First-principles data

compound; symmetry; system; theory; remark; surface energy γ [J m-2]
(101̄0) Cu₂Hf₃Os surface; P3̄m1; -; r²SCAN; -; 1.97
(331) Nb₆Ni₁₆Si₇ surface; Fm3̄m; non-spin-polarized; r²SCAN; -; 2.63
(211) Fe₈Si surface; I4/mmm; -; r²SCAN; -; 2.34
AlMo4S8; F-43m; (111) surface; r²SCAN; may be polar; 0.90